HfRh4Zn2Ge [P4/mmm] was studied in r²SCAN, where its plasma frequency equals 3.33 eV, its RMS Fermi velocity equals 5.58 ×10⁵ m/s, its resistivity–mean free path product (ρλ) equals 26.7 ×10⁻¹⁶ Ω m², its minimum plasma frequency equals 3.09 eV, its maximum plasma energy ħω_p equals 3.76 eV and its resistivity–mean free path product along the best axis equals 18.5 ×10⁻¹⁶ Ω m².
Sc2Ir5ZnB2 [P4/mbm] was studied in r²SCAN, where its plasma frequency equals 3.02 eV, its RMS Fermi velocity equals 3.84 ×10⁵ m/s, its resistivity–mean free path product (ρλ) equals 23.4 ×10⁻¹⁶ Ω m², its minimum plasma frequency equals 2.50 eV, its maximum plasma energy ħω_p equals 3.85 eV and its resistivity–mean free path product along the best axis equals 17.3 ×10⁻¹⁶ Ω m².
Within r²SCAN, Y3ZnN [Pnma] is found to have a plasma frequency of 1.12 eV, an RMS Fermi velocity of 3.15 ×10⁵ m/s, a resistivity–mean free path product (ρλ) of 131 ×10⁻¹⁶ Ω m², a minimum plasma frequency of 0.94 eV, a maximum plasma energy ħω_p of 1.30 eV and a resistivity–mean free path product along the best axis of 98.9 ×10⁻¹⁶ Ω m².
La6FeIn2 [P-62m] was studied in r²SCAN, where its plasma frequency equals 1.58 eV, its RMS Fermi velocity equals 2.25 ×10⁵ m/s, its resistivity–mean free path product (ρλ) equals 48.2 ×10⁻¹⁶ Ω m², its minimum plasma frequency equals 1.15 eV, its maximum plasma energy ħω_p equals 2.20 eV and its resistivity–mean free path product along the best axis equals 27.2 ×10⁻¹⁶ Ω m².
Sr28In11 [Imm2] was studied in r²SCAN, where its plasma frequency equals 0.81 eV, its RMS Fermi velocity equals 2.13 ×10⁵ m/s, its resistivity–mean free path product (ρλ) equals 178 ×10⁻¹⁶ Ω m², its minimum plasma frequency equals 0.30 eV, its maximum plasma energy ħω_p equals 1.08 eV and its resistivity–mean free path product along the best axis equals 114 ×10⁻¹⁶ Ω m².
Within r²SCAN, Y3Pt2Sn3 [Cmcm] is found to have a plasma frequency of 2.69 eV, an RMS Fermi velocity of 4.77 ×10⁵ m/s, a resistivity–mean free path product (ρλ) of 35.2 ×10⁻¹⁶ Ω m², a minimum plasma frequency of 2.09 eV, a maximum plasma energy ħω_p of 3.25 eV and a resistivity–mean free path product along the best axis of 26.5 ×10⁻¹⁶ Ω m².
Mo8Cr [I4/mmm] was studied in r²SCAN, where its plasma frequency equals 5.10 eV, its RMS Fermi velocity equals 5.69 ×10⁵ m/s, its resistivity–mean free path product (ρλ) equals 12.0 ×10⁻¹⁶ Ω m², its minimum plasma frequency equals 4.86 eV, its maximum plasma energy ħω_p equals 5.55 eV and its resistivity–mean free path product along the best axis equals 10.5 ×10⁻¹⁶ Ω m².
LaIrCuGa5 [Imm2] was studied in r²SCAN, where its plasma frequency equals 4.36 eV, its RMS Fermi velocity equals 6.20 ×10⁵ m/s, its resistivity–mean free path product (ρλ) equals 16.9 ×10⁻¹⁶ Ω m², its minimum plasma frequency equals 3.73 eV, its maximum plasma energy ħω_p equals 4.72 eV and its resistivity–mean free path product along the best axis equals 13.5 ×10⁻¹⁶ Ω m².
Within r²SCAN, NbCoRh2 [P4/mmm] is found to have a plasma frequency of 3.93 eV, an RMS Fermi velocity of 4.70 ×10⁵ m/s, a resistivity–mean free path product (ρλ) of 16.9 ×10⁻¹⁶ Ω m², a minimum plasma frequency of 3.72 eV, a maximum plasma energy ħω_p of 4.30 eV and a resistivity–mean free path product along the best axis of 13.3 ×10⁻¹⁶ Ω m².
NiAu6Zn12 [R-3m] was studied in r²SCAN, where its plasma frequency equals 4.89 eV, its RMS Fermi velocity equals 6.98 ×10⁵ m/s, its resistivity–mean free path product (ρλ) equals 16.1 ×10⁻¹⁶ Ω m², its minimum plasma frequency equals 4.45 eV, its maximum plasma energy ħω_p equals 5.68 eV and its resistivity–mean free path product along the best axis equals 14.4 ×10⁻¹⁶ Ω m².
VMoNi4 [C2/m] was studied in r²SCAN, where its plasma frequency equals 5.02 eV, its RMS Fermi velocity equals 4.02 ×10⁵ m/s, its resistivity–mean free path product (ρλ) equals 8.26 ×10⁻¹⁶ Ω m², its minimum plasma frequency equals 3.40 eV, its maximum plasma energy ħω_p equals 5.96 eV and its resistivity–mean free path product along the best axis equals 6.23 ×10⁻¹⁶ Ω m².
Within r²SCAN+rVV10, PdTeSe [P3m1] is found to have a plasma frequency of 5.01 eV, an RMS Fermi velocity of 6.99 ×10⁵ m/s, a resistivity–mean free path product (ρλ) of 14.6 ×10⁻¹⁶ Ω m², a minimum plasma frequency of 4.62 eV, a maximum plasma energy ħω_p of 5.19 eV and a resistivity–mean free path product along the best axis of 13.8 ×10⁻¹⁶ Ω m².
Laves phase U2Fe3Ge was studied in r²SCAN, where its plasma frequency equals 2.28 eV, its RMS Fermi velocity equals 1.69 ×10⁵ m/s, its resistivity–mean free path product (ρλ) equals 18.8 ×10⁻¹⁶ Ω m², its minimum plasma frequency equals 1.99 eV, its maximum plasma energy ħω_p equals 2.76 eV and its resistivity–mean free path product along the best axis equals 14.4 ×10⁻¹⁶ Ω m².
In2Ta3Te6 [R32] was studied in r²SCAN+rVV10, where its plasma frequency equals 1.88 eV, its RMS Fermi velocity equals 3.14 ×10⁵ m/s, its resistivity–mean free path product (ρλ) equals 47.0 ×10⁻¹⁶ Ω m², its minimum plasma frequency equals 1.18 eV, its maximum plasma energy ħω_p equals 2.14 eV and its resistivity–mean free path product along the best axis equals 37.0 ×10⁻¹⁶ Ω m².
ScMgZrAg [P4mm] was studied in r²SCAN, where its plasma frequency equals 3.79 eV, its RMS Fermi velocity equals 3.80 ×10⁵ m/s, its resistivity–mean free path product (ρλ) equals 14.8 ×10⁻¹⁶ Ω m², its minimum plasma frequency equals 3.01 eV, its maximum plasma energy ħω_p equals 4.13 eV and its resistivity–mean free path product along the best axis equals 12.4 ×10⁻¹⁶ Ω m².
Sr2CaTaO6 [P21/c] was studied in r²SCAN, where its plasma frequency equals 0.58 eV, its RMS Fermi velocity equals 0.73 ×10⁵ m/s, its resistivity–mean free path product (ρλ) equals 112 ×10⁻¹⁶ Ω m², its minimum plasma frequency equals 0.51 eV, its maximum plasma energy ħω_p equals 0.64 eV and its resistivity–mean free path product along the best axis equals 98.4 ×10⁻¹⁶ Ω m².
Within r²SCAN, V2Ir3Al [P4/mmm] is found to have a plasma frequency of 4.05 eV, an RMS Fermi velocity of 3.93 ×10⁵ m/s, a resistivity–mean free path product (ρλ) of 14.7 ×10⁻¹⁶ Ω m², a minimum plasma frequency of 4.02 eV, a maximum plasma energy ħω_p of 4.06 eV and a resistivity–mean free path product along the best axis of 13.9 ×10⁻¹⁶ Ω m².
Y2Rh2Al3 [C2/m] was studied in r²SCAN, where its plasma frequency equals 3.94 eV, its RMS Fermi velocity equals 5.00 ×10⁵ m/s, its resistivity–mean free path product (ρλ) equals 17.2 ×10⁻¹⁶ Ω m², its minimum plasma frequency equals 3.23 eV, its maximum plasma energy ħω_p equals 4.82 eV and its resistivity–mean free path product along the best axis equals 12.8 ×10⁻¹⁶ Ω m².
Within r²SCAN, AuNbS2 [P63/mmc] is found to have a plasma frequency of 0.47 eV, an RMS Fermi velocity of 2.18 ×10⁵ m/s, a resistivity–mean free path product (ρλ) of 533 ×10⁻¹⁶ Ω m², a minimum plasma frequency of 0.47 eV, a maximum plasma energy ħω_p of 0.48 eV and a resistivity–mean free path product along the best axis of 482 ×10⁻¹⁶ Ω m².
Within r²SCAN, Mg7In2 [P-31m] is found to have a plasma frequency of 6.39 eV, an RMS Fermi velocity of 9.78 ×10⁵ m/s, a resistivity–mean free path product (ρλ) of 12.7 ×10⁻¹⁶ Ω m², a minimum plasma frequency of 5.79 eV, a maximum plasma energy ħω_p of 6.66 eV and a resistivity–mean free path product along the best axis of 12.0 ×10⁻¹⁶ Ω m².
Within r²SCAN+rVV10, Y5Al2Bi2 [Cmce] is found to have a plasma frequency of 1.25 eV, an RMS Fermi velocity of 2.35 ×10⁵ m/s, a resistivity–mean free path product (ρλ) of 81.5 ×10⁻¹⁶ Ω m², a minimum plasma frequency of 0.83 eV, a maximum plasma energy ħω_p of 1.54 eV and a resistivity–mean free path product along the best axis of 54.2 ×10⁻¹⁶ Ω m².
La15Mg4In [P4/mmm] was studied in r²SCAN, where its plasma frequency equals 3.54 eV, its RMS Fermi velocity equals 3.66 ×10⁵ m/s, its resistivity–mean free path product (ρλ) equals 15.3 ×10⁻¹⁶ Ω m², its minimum plasma frequency equals 3.32 eV, its maximum plasma energy ħω_p equals 3.65 eV and its resistivity–mean free path product along the best axis equals 14.3 ×10⁻¹⁶ Ω m².
Within r²SCAN+rVV10, NiIrTe4 [P2/m] is found to have a plasma frequency of 3.65 eV, an RMS Fermi velocity of 6.16 ×10⁵ m/s, a resistivity–mean free path product (ρλ) of 24.2 ×10⁻¹⁶ Ω m², a minimum plasma frequency of 2.64 eV, a maximum plasma energy ħω_p of 4.16 eV and a resistivity–mean free path product along the best axis of 19.1 ×10⁻¹⁶ Ω m².
Within r²SCAN, AgAu3Zn8 [Fmmm] is found to have a plasma frequency of 7.74 eV, an RMS Fermi velocity of 11.2 ×10⁵ m/s, a resistivity–mean free path product (ρλ) of 9.65 ×10⁻¹⁶ Ω m², a minimum plasma frequency of 6.86 eV, a maximum plasma energy ħω_p of 8.17 eV and a resistivity–mean free path product along the best axis of 8.74 ×10⁻¹⁶ Ω m².